A neutral S atom on C's site in clean 2×1-reconstructed diamond(001) (lateral cell area of 1.01 nm²) was studied in r2SCAN+rVV10 (remark: a carrier lies partly on the slab's underside; the reference's carrier lies at the surface, so it depends on that one's depth), where its mean S–host bond length with S in the top atomic layer equals 1.84 Å.